DFT results

polar orthorhombic (Pca21) ZrO2 with N on 1.56% of the anion sites and H on 1.56% of the anion sites (Zr32O62NH supercell, cell shape and volume relaxed to zero stress) was studied in r²SCAN+rVV10, where its CN_eff(H) equals 2.9 and its average bond length of H equals 2.182 angstrom.
Within r²SCAN+rVV10, antipolar orthorhombic (Pbca) HfO2 with N on 3.12% of the anion sites and H on 3.12% of the anion sites (Hf32O60N2H2 supercell, cell shape and volume relaxed to zero stress) is found to have a CN_eff(H) of 2.9 and an average bond length of H of 2.191 angstrom.